bare monoclinic HfO2(-111), surface Hf atom (bonded to 6 O and H; 0.9 Å below the adsorbate-free surface's top heavy atom) beside reacted B2H6 (rearranged), coverage 0.76 per nm² by HSE06 ΔSCF on r2SCAN+rVV10 geometries (remark: its lab check passed, but had no case like this; its calibration, in a metal, may not carry over; other products may be lower; less sure for a transition metal in a compound) -> Hf 4f7/2 binding energy (referenced to the vacuum level of the adsorbate-free surface, calibrated to one measured line) 21.63 eV